Within DFT (r2SCAN), HfAu5Zn4 (P4/mmm, tetragonal) is found to have a volume of 16 Å³/atom. C2N2 (Pbca, orthorhombic) was studied in rev-vdW-DF2, where its volume equals 16 Å³/atom. Within hybrid DFT (HSE06), Eu2H3Cl (P-3m1, trigonal) (under biaxial strain of +0.8% in the (0001) plane) is found to have a volume of 16 Å³/atom. Li4Au3Sb (I4/mmm, tetragonal) was studied in hybrid DFT (HSE06), where its volume equals 16 Å³/atom. Within HSE12s, Mn2Rh3Ge (P63/mmc, hexagonal) (remark: not the ground state) is found to have a volume of 15 Å³/atom. PtNi2In (I-4m2, tetragonal) was studied in MACE-MPA-0 (machine-learned potential), where its volume equals 14 Å³/atom. PtMn8 (I4/mmm, tetragonal) was studied in PET-OMat-S (machine-learned potential), where its volume equals 12 Å³/atom. Within hybrid DFT (HSE06), Ti2In3 (P4/m, tetragonal) is found to have a volume of 20 Å³/atom.